tetragonal (P42/nmc) HfO2 with Y on 6.25% of the cation sites and compensating vacancies on 1.56% of the O sites, clamped to the polar phase's (001) plane at -3% biaxial strain, in its own lowest orientation, one quasi-random Hf30Y2O63 cell; r2SCAN+rVV10; effective CN of Y: 7.6; mean bond distance of Y to its bonded neighbours: 2.290 Å; effective CN of Hf: 6.7; mean bond distance of Hf to its bonded neighbours: 2.125 Å; effective CN of O: 3.4; mean bond distance of O to its bonded neighbours: 2.133 Å
elementary step C5H6* → C5H5* + H* on the Co/Si-terminated (100) surface of CoSi; harmonic transition-state theory on RPBE//rev-vdW-DF2; base-10 logarithm of the forward reaction rate constant in s⁻¹ at 200 °C: 8.5; base-10 logarithm of the forward reaction rate constant in s⁻¹ at 300 °C: 9.5; base-10 logarithm of the forward reaction rate constant in s⁻¹ at 400 °C: 10.1; log10 kb (s⁻¹ per site, unit coverages) at 300 °C: 8.3; log10 of the reactive sticking probability at 300 °C: -6.6
Ru(C2H5) adsorbed on the Ru(10-11) surface; r2SCAN+rVV10//rev-vdW-DF2 (remark: the same calculation in rev-vdW-DF2 missed its lab check); formation energy E_f with respect to solid ruthenium and gaseous CH4 and H2: 1.30 eV
F interstitial in amorphous In-Zn-O (In:Zn = 1:2), site of a twofold-coordinated fluoride anion at charge -1, F–In distances of 2.19 and 2.34 Å, Fermi energy at the conduction band edge, with respect to ½F2; hybrid DFT (HSE06) (remark: a learned potential made the glass; not checked against measurements; one site in one model); energy of formation for charge state -1: -3.29 eV
gaseous Al2(OSiMe3)2Cl4, from the crystal with space group P21/c, 2 formula units per primitive cell; rev-vdW-DF2; dipole moment: 0.00 D; lowest harmonic frequency ω_min: 16 cm-1; mean Al–Cl bond distance: 2.109 Å; mean Al–O bond distance: 1.829 Å; mean bridged Al-Al distance: 2.704 Å
SrTiO3 with the perovskite structure, Cc phase under +1% (110) epitaxial strain; HSE06 on r2SCAN+rVV10 geometries (remark: not checked against measurements; its symmetry isn't settled); theoretical band gap Eg: 3.46 eV
hydroxylated (0001) surface of α-Al2O3 with a bridging OH density of 15.3 nm⁻², surface Al atom (bonded to 5 O; 1.4 Å below the adsorbate-free surface's top heavy atom) beside intact adsorbed MoF6, at a coverage of 0.73/nm²; r2SCAN+rVV10 (remark: a bond of the surface opens); smallest bond length d(Al–O): 1.79 Å; longest Al–O bond length: 1.89 Å
hydrogenated amorphous silicon carbonitride (SiCN:H) with 39% H (modelled as Si36N22C28H54), reaction Si-N + H2S → Si-SH + H-N of one molecule with one Si-N bond, at one 1.75 Å bond picked as typical, with the attacked Si bonded to 1 N and 3 C, and the leaving N to 3 Si at angles of 119° and 143° to the bond; rev-vdW-DF2 on r2SCAN+rVV10 geometries (remark: the same calculation in r2SCAN+rVV10 missed its lab check on reaction energies; the glass is a bond-switching model); energy change on reaction, starting from the free gas and the gas-free glass (negative when favoured): 0.33 eV
w-AlN:B with B at 16.7% of cation sites, filling adjacent (0001) cation layers successively, σ = 0, Al40B8N48 supercell; DFT-PBEsol; basal-plane static dielectric constant at fixed strain: 9.06; static dielectric constant parallel to c at constant strain, ε∥^S: 10.14
CSL Σ3 asymmetric tilt grain boundary (33-1)/(1 1 13), common axis [1-10], in fcc iridium; DFT (r2SCAN); largest cavity radius, center to nearest nucleus: 2.13 Å
gas-phase dissociative ionization e⁻ + SiH(NMe2)3 → SiH(NMe2)2⁺ + NMe2 + 2 e⁻; PBE0-D3(BJ)//ωB97X-D3(BJ) (remark: not checked against measurements); reaction threshold energy from thermochemistry at 0 K: 9.41 eV
gas-phase reaction BMe2(OEt) → BMe2 + OEt; r2SCAN-D4//PBE0-D3(BJ) (remark: not checked against measurements); BDE at 298 K: 531.9 kJ mol⁻¹